First-principles data

## SrInAlGe<sub>2</sub> in P3m1, point defect Ga<sub>Al</sub>, sublattice concentration 1/9
r²SCAN results
substitutional energy: 0.21 eV

## Cu<sub>2</sub>ZnSnSe<sub>4</sub> in I-42m, point defect Ge<sub>Se</sub>, sublattice concentration 1/16
PBEsol results
substitutional energy: 1.82 eV

## GeSi13 in Cm, Ga substituting for Si (site 7 of 7), 1 in 65
PET-OMat-S (machine-learned potential) results
substitutional energy: 0.32 eV

## orthorhombic SnCuYS3 in Ama2, Mg substitutional on Cu (MgCu), 1 in 6
HSE06 results
substitutional energy: -0.05 eV

## TiRu<sub>2</sub>NiAl<sub>2</sub> in P4mm, point defect Sn<sub>Al</sub> (next to 5 Al, 4 Ni, 4 Ru and 1 Ti), sublattice concentration 1/8
HSE06 results
substitutional energy: 1.12 eV

## Ag<sub>3</sub>Cu in P-6m2, point defect Pt<sub>Cu</sub>, sublattice concentration 1/9
PBEsol results
remark: doubtful
substitutional energy: -0.62 eV

## NiCu<sub>2</sub>Al<sub>2</sub> in R3m, point defect Sn<sub>Al</sub> (next to 6 Al and 6 Cu), sublattice concentration 1/14
PBEsol results
remark: doubtful
substitutional energy: 1.16 eV

## HfTi<sub>2</sub>VO<sub>8</sub> in Cm, point defect S<sub>O</sub> (site 2 of 8), sublattice concentration 1/32
r²SCAN results
remark: doubtful
substitutional energy: 4.31 eV

## Ba<sub>2</sub>PtPd<sub>3</sub>Ga<sub>4</sub> in C222, point defect Zn<sub>Pd</sub> (5-fold site), sublattice concentration 1/9
PBEsol results
substitutional energy: 0.94 eV

## Au<sub>6</sub>Si in P4/mmm, point defect Pt<sub>Au</sub> (site 2 of 3), sublattice concentration 1/24
AM05 results
remark: doubtful: it includes the strain energy of another functional's geometry
substitutional energy: 0.32 eV

## δ′-NbN, point defect As<sub>N</sub>, sublattice concentration 1/18
r²SCAN results
substitutional energy: 5.62 eV

## Bi4As3 in R-3m, Mg substituting for Bi (3-fold site), 1 in 16
HSE06 results
remark: doubtful
substitutional energy: -0.86 eV